Calculated properties

## pre-reactive complex for the protonolysis reaction YCl3 + HCOOH → Y(HCOO)Cl2 + HCl in the gas phase, singlet spin state
ωB97X-D3(BJ) results
Y-Cl distance (bond that the reaction breaks): 2.52 Å
Y-Cl Mayer bond order (bond that the reaction breaks): 0.77
H-O distance (bond that the reaction breaks): 1.01 Å
H-O Mayer bond order (bond that the reaction breaks): 0.84
Y-O distance (bond that the reaction forms): 2.27 Å
Y-O Mayer bond order (bond that the reaction forms): 0.35